Simulation summary

With r²SCAN+rVV10, we obtain for a gain peak (mostly the scissor of CH2 bonded to C and Mo) in the infrared difference spectrum (after less before, reacting groups only, field normal to the surface, 20 cm-1 line width) of the step O-MoCl4* + BEt3 → O-MoEtCl3* + BEt2Cl (earlier: MoCl5 binds at O-H and loses Cl as HCl) on α-cristobalite SiO2(101) with 4.9 single silanols per nm² (1.6 nm² cell) (remark: not checked against measurements; the product may have lower forms) an infrared intensity gained (per cell, as that of one line of the same height) of 3.5 km/mol.

With r²SCAN+rVV10, we obtain for a gain peak (mostly the symmetric C-H stretch of CH3 bonded to C) in the infrared difference spectrum (after less before, reacting groups only, field normal to the surface, 20 cm-1 line width) of the step N-H* + Mo(NtBu)2(NMe2)2 → N-Mo(NtBu)2(NMe2)* + HNMe2 on β-Si<sub>3</sub>N<sub>4</sub>(0001) with 6.0 NH<sub>2</sub>/nm² and 6.0 NH/nm² (1.5 nm² supercell) (remark: not checked against measurements; the product may have lower forms) an infrared intensity gained (per cell, as that of one line of the same height) of 44 km/mol.

With r²SCAN+rVV10, we obtain for a gain peak (mostly the antisymmetric deformation of CH3 bonded to N; the highest in wavenumber of 3 such) in the infrared difference spectrum (after less before, reacting groups only, field normal to the surface, 20 cm-1 line width) of the step Hf(NMe2)4 → Hf(NMe2)3* + NMe2* on uncovered (0001) face of ruthenium (1.0 nm² supercell) (remark: not checked against measurements; the product may have lower forms) an infrared intensity gained (per cell, as that of one line of the same height) of 5.0 km/mol.

Calculations on a gain peak (mostly the umbrella of CH3 bonded to Si) in the infrared difference spectrum (after less before, reacting groups only, field normal to the surface, 20 cm-1 line width) of the step N-H* + SiMe3(NMe2) → N-SiMe3* + HNMe2 on amine-functionalized monoclinic HfO<sub>2</sub>(001) (3.8 bridging NH<sub>2</sub> per nm², 3.8 bridging OH per nm²) (1.1 nm² supercell) with r²SCAN+rVV10 (remark: not checked against measurements; the product may have lower forms) yield an infrared intensity gained (per cell, as that of one line of the same height) of 12 km/mol.

Calculations on a gain peak (mostly the symmetric C-H stretch of CH3 bonded to Pt) in the infrared difference spectrum (after less before, reacting groups only, field normal to the surface, 20 cm-1 line width) of the step Pt(MeCp)Me3 → C9H15Pt* + H* (Pt(MeCp)Me3 dissociates at a C-H bond of the ring's methyl) on Ir(111) surface with a (2×2) overlayer of O in fcc hollows at 0.25 ML coverage (1.0 nm² supercell) with r²SCAN+rVV10 (remark: not checked against measurements; the product may have lower forms) yield an infrared intensity gained (per cell, as that of one line of the same height) of 26 km/mol.

With r²SCAN+rVV10, we obtain for a gain peak (mostly the symmetric C-H stretch of CH3 bonded to Si) in the infrared difference spectrum (after less before, reacting groups only, field normal to the surface, 20 cm-1 line width) of the step SiH3CH3(g) → SiH3* + CH3* (at two bonded surface atoms (bare Si and bare Si)) on (110)-oriented silicon with hydrogen surface termination outside the reaction site (1.3 nm² supercell) (remark: not checked against measurements; the product may have lower forms) an infrared intensity gained (per cell, as that of one line of the same height) of 2.2 km/mol.